DFT results

Within HSE06 on r²SCAN geometries, an O atom (bonded to 3 In and 1 Zn; 2.79 Å from the defect) at interstitial H (charge -1; as a hydroxyl; nearest metals Ga at 2.5 Å, In at 2.6 Å, In at 2.8 Å, In at 2.8 Å and In at 3.1 Å) in amorphous InGaZnO₄ with a low mass density of 5.24 g cm⁻³ (remark: such values missed their lab check; a learned potential made the glass; metals trap two of the electrons, and in HSE06 such forms are almost never as stable as charge +1) is found to have a quadrupole coupling C_Q of ¹⁷O of 2.83 MHz.
Al-vacancy-assisted migration of Al-site Ga in theta-Al₂O₃ (space group C2/m, monoclinic) (path: the lowest for long-range travel along one line, charge -3) was studied in PBEsol (remark: a rival form or path lies close; not checked against measurements), where its migration volume (positive if pressure raises the barrier) equals -1.6 Å³, its slope of the migration barrier with tensile biaxial strain in the (001) plane equals -28 meV/% and its slope of the migration barrier with tensile strain under uniaxial stress along [100] equals 48 meV/%.
The Ir interstitial in Si (charge 0, spin 1/2, about Cs symmetry, nucleus: Si with 4 Si at 2.33 to 2.53 Å and 1 Ir at 2.38 Å, 4.69 Å from the atom with the most spin) was studied in r²SCAN on HSE06 geometries, where its net spin on the atom (in its Voronoi cell) equals 0.123 electrons.
O at the Ir(111)/N-terminated wurtzite AlN(0001̄) coincidence interface (lowest-energy site, one solute atom per 0.77 nm², 4:3 surface unit cell match, twist angle 30°, AlN strain 1% and 1%) was studied in r²SCAN (remark: an idealized interface, with no sites tried inside the AlN; a lower, rearranged form isn't counted), where its shortest O-Al distance from the solute equals 1.90 Å, its shortest O-Ir distance from the solute equals 1.94 Å, its shortest O-N distance from the solute equals 2.39 Å, its Bader charge of the O solute equals -1.06 e and its Voronoi volume of the O solute equals 9.8 Å³.
Within r²SCAN+rVV10//rev-vdW-DF2, the reaction Ru(CH2CHCH2)2(cod)(g) + 5/3 chd(g) → Ru(s) + 5/3 cyclo[CH2CH2CH2CH2CHCH](g) + 14/3 CH2CCH2(g) (chd: 1,3-cyclohexadiene, cod: 1,5-cyclooctadiene) (remark: this method missed its lab check, putting depositions too far uphill) is found to have an electronic reaction energy of 5.56 eV, a reaction free energy with each gas at 1 bar (200 °C) of 1.62 eV, a reaction free energy with each gas at 1 bar (300 °C) of 0.89 eV and a reaction free energy with each gas at 1 bar (400 °C) of 0.17 eV.
Within harmonic transition-state theory on optB88-vdW//rev-vdW-DF2, the reaction SiC* → C* + Si* on Al/Sc-terminated Al3Sc(111) (remark: the same calculation in rev-vdW-DF2 missed its lab check on barriers) is found to have a log10 of the forward rate constant in s⁻¹ (200 °C) of 6.7, a log10 of the forward rate constant in s⁻¹ (300 °C) of 7.7 and a log10 of the forward rate constant in s⁻¹ (400 °C) of 8.4.
the gas-phase reaction ScCl3 → ScCl2 + Cl was studied in r²SCAN-D4//PBE0-D3(BJ) (remark: not checked against measurements), where its bond dissociation enthalpy at 298 K equals 503.3 kJ/mol.
The reaction Ru(EtCp)2 → C14H17Ru* + H* (by C-H scission; Ru(EtCp)2 = bis(ethylcyclopentadienyl)ruthenium) at a full inhibitor layer of pivalic acid (bound by tBuCOOH → C5H9O2* + ½ H2; 3.4 per nm²), less one molecule per cell, on bare Cu(111) (1.48 nm² cell) was studied in optB88-vdW//r²SCAN+rVV10 (remark: not checked against measurements; the inhibitors move aside, over an unknown barrier), where its transition-state energy (relative to the separated reactants) equals 0.48 eV, its activation barrier (from the adsorbed state) equals 1.28 eV, its shift of the transition-state energy by the inhibitor (inhibited less uninhibited surface, each at its best site) equals 0.31 eV and its reaction energy (from the separated reactants to the adsorbed products) equals -0.19 eV.